Simulation summary

formula	symmetry	functional	me* along c [m0]	electron m* (∥ b) [m0]	electron effective mass along the a axis [m0]
Ag2SnTe3	Cmc21, No. 36	r2SCAN+rVV10	0.051	0.083	0.089